First-principles data

compound, space group, theory, volume per atom [Å³/atom]
PdFe15, Pm-3m, r2SCAN meta-GGA, 12.0